compound & system & method & remark & adsorption energy (negative if bound) [eV] \\
\hline
N2O adsorption on the bare alpha-quartz SiO2(0001) slab capped by siloxane bridges & intact molecule, surface coverage 0.70 nm^-2 & rev-vdW-DF2//r2SCAN+rVV10 & not checked against measurements & -0.18 \\